Computed values

CaLaCrSnO6 in Pc by r2SCAN+U -> hole mass (along b) 2.9 m_e, hole mass (at 5° from a) 2.9 m_e, hole mass (at 5° from the normal to the ab plane) 3.7 m_e
PuScSrO₆ in No. 163 by DFT-r2SCAN -> hole mass (in the ab plane) 5.9 m_e, hole mass (along c) 2.4 m_e
C₈H₃₂N₄O₁₆P₄ in No. 2 by r2SCAN+rVV10 -> hole mass (along [10−1]) 6.6 m_e, hole mass (at 20° from [101]) 26 m_e
α-CaB₂H₈ in No. 70 by DFT-r2SCAN -> hole mass (along a) 1.1 m_e, hole mass (along c) 1.3 m_e, hole mass (along b) 2.2 m_e
AgLa₂FrS₄ in No. 63 by r2SCAN+rVV10 -> hole mass (along a) 0.99 m_e, hole mass (along c) 2.9 m_e, hole mass (along b) 3.1 m_e
Co₂AgAc₃O₉ in No. 9 by r2SCAN+U -> hole mass (along b) 1.3 m_e, hole mass (at 9° from [101]) 1.3 m_e, hole mass (at 12° from [10−1]) 2.7 m_e
C₁₄H₃₀N₈O₄Pt in No. 2 by r2SCAN+rVV10 -> hole mass (at 10° from [011]) 6.8 m_e
ZnRb₂Se₂ in No. 72 by r2SCAN+rVV10 -> hole mass (along a) 1.7 m_e, hole mass (along c) 2.3 m_e, hole mass (along b) 7.5 m_e
PbBi2Te2Se2 in R-3m by r2SCAN+rVV10 -> hole mass (in the ab plane) 0.21 m_e, hole mass (along c) 0.33 m_e
Mn₂Li₁₂O₉ in No. 1 by r2SCAN+U -> hole mass (at 13° from a) 8.1 m_e, hole mass (at 10° from the normal to the ac plane) 23 m_e, hole mass (at 8° from the normal to the ab plane) 27 m_e
C10H9CuN3O6PV in P-1 by r2SCAN+rVV10 -> hole mass (at 22° from [110]) 4.8 m_e, hole mass (at 8° from [1−10]) 7.3 m_e
CrLaF₇ in No. 14 by r2SCAN+U -> hole mass (at 4° from a) 12 m_e, hole mass (along b) 14 m_e